Calculated properties

Q: What does DFT (PBEsol) give for rutile-type TiO2 with 2 substitutional Sc on the Ti sublattice and 1 vacancy on the O sublattice per 8-formula-unit cell (lowest arrangement found, (110) film clamped to the lattice of IrO2, space group Imm2, the ideal rutile cell's axes a ≤ b, single domain at 0 K and fixed strain) (remark: the same calculation in r2SCAN+rVV10 missed its lab check; for one orientation of the dopants; undoped rutile TiO2 comes out much too soft)?
A: The mean static permittivity is 40.7, the static permittivity normal to the film is 19.1, the static permittivity along a is 30.5, the static permittivity along b is 30.5 and the static permittivity along c is 61.3.

Task: estimate the DFT (LDA) result for polar orthorhombic (Pca21) Hf0.5Zr0.5O2 ((101) film at +1% biaxial strain, one quasi-random Hf16Zr16O64 cell) (remark: not checked against measurements).
Answer: mean static permittivity (at fixed strain) 23.6, static permittivity normal to the film (at fixed strain) 21.9, mean optical permittivity 5.33, static permittivity along the long axis a (at fixed strain) 20.5, static permittivity along b (at fixed strain) 26.6 and static permittivity along the polar axis c (at fixed strain) 23.8

Q: What does DFT (r2SCAN) give for Gd-doped polar orthorhombic Hf0.5Zr0.5O2 (Pca2₁) with Gd on 6.25% of cation sites and charge-compensating vacancies on 1.56% of O sites ((111) film at +2% biaxial strain, one quasi-random Hf15Zr15Gd2O63 cell) (remark: not checked against measurements)?
A: The mean static permittivity (at fixed strain) is 27.7, the static permittivity normal to the film (at fixed strain) is 26.0, the mean optical permittivity is 4.80, the static permittivity along the long axis a (at fixed strain) is 21.8, the static permittivity along b (at fixed strain) is 29.0 and the static permittivity along the polar axis c (at fixed strain) is 32.2.

Q: What does DFT (LDA) give for Sb-doped polar orthorhombic ZrO2 (Pca2₁) with Sb on 6.25% of cation sites and charge-compensating vacancies on 1.56% of O sites (stress-free, one quasi-random Zr30Sb2O63 cell)?
A: The mean static permittivity (at fixed strain) is 25.5, the static permittivity along the long axis a (at fixed strain) is 22.7, the static permittivity along b (at fixed strain) is 27.3 and the static permittivity along the polar axis c (at fixed strain) is 26.7.

Q: What does r²SCAN+rVV10 with PBEsol's Born charges and ε∞ give for rutile TiO2 with 1 Mg for Ti and 2 F for O in 16 formula units (lowest arrangement found, stress-free, space group C2/m, the ideal rutile cell's axes a ≤ b, single domain at 0 K and fixed strain) (remark: this method missed its lab check; functionals disagree over twofold along one direction; functionals disagree on whether it's polar; the soft mode is very sensitive to the pseudopotentials; undoped rutile TiO2 comes out much too soft)?
A: The mean static permittivity is 318, the static permittivity along a is 213, the static permittivity along b is 213 and the static permittivity along c is 530.

Task: estimate the DFT (r2SCAN) result for monoclinic (P21/c) Hf0.5Zr0.5O2 with Lu on 6.25% of the cation sites and compensating vacancies on 1.56% of the O sites (clamped to the polar phase's (001) plane at -2% biaxial strain, in its own lowest orientation, one quasi-random Hf15Zr15Lu2O63 cell) (remark: not checked against measurements).
Answer: mean static permittivity (at fixed strain) 17.7, static permittivity normal to the film (at fixed strain, with its long axis along the film's normal and its twofold axis in the film's plane) 15.4, mean optical permittivity 4.67, lowest principal static permittivity (at fixed strain) 15.0, middle principal static permittivity (at fixed strain) 18.8 and highest principal static permittivity (at fixed strain) 19.2

Task: estimate the hybrid DFT (HSE06) result for tetragonal-phase HfO2 (P42/nmc) with substitutional nitrogen on 3.12% of the anion sublattice and 1.56% of oxygen sites left empty as compensating vacancies (stress-free, Hf32O61N2 cell) (remark: the same calculation in r2SCAN+rVV10 missed its lab check; the tetragonal cell is distorted, and is tetragonal only on average; linear only in small fields).
Answer: mean static permittivity (at fixed strain) 41.6, lowest principal static permittivity (at fixed strain) 19.5, middle principal static permittivity (at fixed strain) 43.1 and highest principal static permittivity (at fixed strain) 62.1

Q: What does r²SCAN+rVV10 with PBEsol's Born charges and ε∞ give for TiO2 with a rutile-type crystal structure ((101) film at +2% biaxial strain, space group P1, the ideal rutile cell's axes, single domain at 0 K and fixed strain) (remark: this method missed its lab check; its symmetry isn't settled; undoped rutile TiO2 comes out much too soft)?
A: The mean static permittivity is 258, the static permittivity normal to the film is 246, the static permittivity along a is 187, the static permittivity along b is 185 and the static permittivity along c is 403.